DFT results

rock-salt MgO with 2 Ga for Mg and 2 Li for Mg in 16 formula units (lowest arrangement found, stress-free, space group P4/mmm, pseudocubic axes a ≤ b ≤ c) was studied in PBEsol on r2SCAN+rVV10 geometries (remark: not checked against measurements), where its ⟨Z*aa⟩ of Mg equals 1.95 e, its ⟨Z*bb⟩ of Mg equals 1.97 e, its mean magnesium Born dynamical charge along c equals 1.97 e, its ⟨Z*aa⟩ of Li equals 1.04 e, its ⟨Z*bb⟩ of Li equals 1.21 e and its mean lithium Born dynamical charge along c equals 1.21 e.